Calculations on Ce-doped polar orthorhombic HfO2 (Pca2₁) with Ce on 12.5% of cation sites ((111) film with εxx = εyy = 0% in the film plane, one Hf28Ce4O64 SQS supercell, all polar units switched together via the tetragonal phase) with r²SCAN+rVV10 (remark: this method missed its lab check; real films switch at far lower fields) yield a forward intrinsic coercive field (maximum-slope estimate from the switching path) of 14.7 MV/cm and a backward intrinsic coercive field (maximum-slope estimate from the switching path) of 14.0 MV/cm. Calculations on gaseous AlC3Cl2H9OSi in the saturated vapor over solid Al2(OSiMe3)2Cl4 (molecular solid, space group: P21/c, formula units per primitive cell: 2) with r²SCAN-D4//rev-vdW-DF2 (remark: the same calculation in rev-vdW-DF2 missed its lab check on differences between like compounds; melting and decomposition are ignored; this method overstates metal-organics' vapor pressures, on average over tenfold) yield a gas-phase mole fraction at the 1 Torr saturation temperature of 1.2e-16. Calculations on the aqueous conversion of [Ca(C10H12N2O8)(H2O)2]²⁻ (dodecahedral, singlet, ligand bound by 2 amine N and 4 carboxyl O) to [Ca(C10H12N2O8)(H2O)]²⁻ (pentagonal bipyramidal, singlet, ligand bound by 2 amine N and 4 carboxyl O) (balanced by liquid water; ligand, in any protonation state: ethylenediaminetetraacetate) with ωB97M-V/SMD//B3LYP-D4 with no outer waters (remark: not checked against measurements) yield a ΔG°(25 °C) of 0.7 kJ mol⁻¹. With r²SCAN on r²SCAN+rVV10 geometries, we obtain for a Cl atom (bonded to Si) of intact adsorbed SiMeCl3 on bare Ru(0001) surface (surface coverage 0.99 nm⁻²) (remark: at best metastable, as a reacted form is lower; the hole is probably overscreened in this small cell; a charge-transfer final state, so the main line may lie higher) an atoms-in-molecules (AIM) charge on Cl with the core vacancy present and its charge counted of -0.10 e and an adsorbate's uptake of Bader electrons in response to core ionisation (overstates the charge transfer) of 0.64. Calculations on gaseous WCl5(NCMe) (name: (acetonitrile)pentachlorotungsten) with G0W0@ωB97X-D3(BJ)//ωB97X-D3(BJ) (remark: not checked against measurements) yield an IE of occupied level 1, numbered from the top with degenerate levels merged of 8.1 eV, an IE of occupied level 2, numbered from the top with degenerate levels merged of 10.3 eV, an IE of occupied level 3, numbered from the top with degenerate levels merged of 10.8 eV, an IE of occupied level 4, numbered from the top with degenerate levels merged of 11.1 eV, an IE of occupied level 5, numbered from the top with degenerate levels merged of 11.5 eV and an IE of occupied level 6, numbered from the top with degenerate levels merged of 12.3 eV. Calculations on the reaction SiH3CH3* → SiH2CH3* + H* on Si-terminated IrSi(011) (axes b < a < c) precovered with 2.5 CH2CHCH2 per nm² (in-plane cell area 1.57 nm²) with RPBE//rev-vdW-DF2 (remark: any barrier to entering the layer is left out) yield a saddle-point energy with respect to the gaseous reactant of 1.05 eV. Calculations on a C atom (in C5H5Co; bonded to H, 2 C and Co; one of 5 alike) of the adsorbed product of the step CoCp2 → Co(C5H5)* + C5H5* on bare Mo(110) surface (surface coverage 0.89 nm⁻²) with r²SCAN ΔSCF on r²SCAN+rVV10 geometries (remark: its lab check passed, but had no case like this; the product may have lower forms) yield a binding energy of the C 1s photoemission line (zero at the Fermi level, calibrated using one measured line) of 284.57 eV. With r²SCAN, we obtain for N on O's site next to a vacancy of Y in cubic Y2O3 (Ia-3) (charge +2, on the Y site with 6 O at 2.25 to 2.33 Å) (remark: such values missed their lab check, which had only other elements) an yttrium 3d initial-state core-level shift (CLS) in binding energy with respect to the pristine crystal, for the one atom with the lower value among 2 inequivalent types 3.3 Å from the center of the defect of 0.46 eV, an initial-state Y 3d core-level binding energy shift relative to the pristine crystal for an atom 3.3 Å from the defect center (higher value of 2 inequivalent site types at that distance) of 0.83 eV, an Y 3d XPS binding energy shift from the pristine host (initial-state approximation, one atom 3.4 Å away from the defect center) of 0.64 eV, an Y 3d XPS binding energy shift from the pristine host (initial-state approximation, one atom 3.7 Å away from the defect center) of 0.76 eV, an Y 3d XPS binding energy shift from the pristine host (initial-state approximation, one atom 3.8 Å away from the defect center) of 0.78 eV and an Y 3d XPS binding energy shift from the pristine host (initial-state approximation, one atom 4.1 Å away from the defect center) of 0.12 eV. With transition-state theory on rev-vdW-DF2//r²SCAN+rVV10, we obtain for the reaction O-H* + Ta(NMe2)5 → O-Ta(NMe2)4* + HNMe2 (first ligand exchange) on hydroxyl-terminated β-Ga2O3(010), 5.8 terminal OH and 5.8 bridging OH per nm² (A = 1.37 nm² per surface cell) (remark: r2SCAN+rVV10 missed its lab check on barriers) a log10 of the rate constant in s⁻¹ from the adsorbed state at 100 °C of 7.9, a log10 of the rate constant in s⁻¹ from the adsorbed state at 200 °C of 8.7, a log10 of the rate constant in s⁻¹ from the adsorbed state at 300 °C of 9.3 and a log10 of the rate constant in s⁻¹ from the adsorbed state at 400 °C of 9.6. With HSE06 on r²SCAN geometries, we obtain for an O atom (bonded to 3 In; 3.06 Å from the defect) at an O vacancy holding one H (charge -1; as H on metal; the missing O was bonded to 2 In and 1 Ga; nearest metals Ga at 1.6 Å, In at 1.6 Å, In at 2.8 Å, Ga at 3.2 Å and Zn at 3.5 Å) in a-In–Ga–Zn–O with cation ratio In:Ga:Zn = 2:1:2 (remark: such values missed their lab check; a learned potential made the glass; it may ionize in a larger cell; metals trap two of the electrons, and in HSE06 such forms are almost never as stable as charge +1) a ¹⁷O quadrupole coupling constant (C_Q) of 4.93 MHz. Calculations on Si2H6* → SiH3SiH2* + H* on Ru/Si-terminated CsCl-type RuSi(110) with 7.2 Cl/nm² preadsorbed (in-plane cell area 0.97 nm²) with harmonic transition-state theory on r²SCAN+rVV10//rev-vdW-DF2 (remark: the same calculation in rev-vdW-DF2 missed its lab check on clean surfaces' barriers; the surface itself rearranges; the layer rearranges into a higher form than its reference, and a lower one may exist) yield a log10 of the forward rate constant in s⁻¹ at 200 °C of 3.5, a log10 of the forward rate constant in s⁻¹ at 300 °C of 5.2 and a log10 of the forward rate constant in s⁻¹ at 400 °C of 6.3. With r²SCAN ΔSCF on r²SCAN+rVV10 geometries, we obtain for a C atom (bonded to H, N and 2 C; one of 2 alike) of intact adsorbed SiH3(NiPr2) on bare (100) face of TiN (surface coverage 0.86 nm⁻²) (remark: not checked against measurements) an initial-state part of the C 1s shift (relative to C bonded to H, N and 2 C in gaseous SiH3(NiPr2), after adding the adsorbate-free surface's work function) of -0.22 eV. Calculations on SiHCl3* → SiCl3* + H* on CoSi2(111), Si-terminated, 1.3 iPr-amd nm⁻² precoverage (1.49 nm² cell, iPr-amd: N,N'-diisopropylacetamidinate) with rev-vdW-DF2 (remark: this method missed its lab check on clean surfaces' barriers; the clean surface's cell may differ in width) yield a coverage-induced shift of the transition-state energy from its clean-surface value, both relative to the gas phase of 0.18 eV. Calculations on an O atom (bonded to 1 In and 3 Zn at 1.94 to 2.11 Å) in amorphous In-Zn oxide (In:Zn = 1:3) (defect-free, quenched sample 5) with r²SCAN (remark: such values missed their lab check; a learned potential made the glass) yield a ¹⁷O quadrupole coupling constant (C_Q) of 0.65 MHz and an EFG asymmetry parameter η of 0.65. Calculations on cadmium hopping between interstitial positions in titanium diboride (P6/mmm) with r²SCAN (remark: not checked against measurements; may not be converged with the cell's size) yield a solution energy at the highest saddle point, relative to bulk Cd of 15.81 eV. Calculations on Au_i in Bi3SbTe6 (R-3m) (ordered phase of the alloy) with DD-RSH-CAM yield a closest gold–tellurium distance, charge state +1 of 2.91 Å.